- Cs2TiS3 [Cmcm], (111) facet: r²SCAN surface energy 0.20 J/m2
- Mg2ZnTe3 [Cmc2_1]: r2SCAN+rVV10 bulk modulus 42 GPa